Computed values

GGA-PBEsol run on Ga2AlAs3 (space group Cm), neutral Al vacancy, 30-atom cell, from the pure elements finished: E_form = 3.53 eV
GGA-PBE run on WMo (space group Cmmm, no. 65), (010) surface plane, film thickness 11.2 Å finished: D(E) averaged from about 0.2 eV below to about 0.2 eV above E_F = 0.766 states/eV per atom